Li₁₃I₁₇ in C2 by G0W0 with spin-orbit coupling => calculated band gap E_g 2.74 eV
AgTi6Nb3O20 in C2 by DFT-HSE06 => calculated band gap E_g 2.52 eV
aluminum antimonate in Cmmm, temperature: 300 by DFT-r2SCAN => c-axis lattice thermal conductivity at 300 K from the Boltzmann transport equation with r2SCAN 58.38 W m-1 K-1
(001)-oriented WTa₂Si₆ surface in I4/mmm by r2SCAN+rVV10 => E_surf 2.49 J/m^2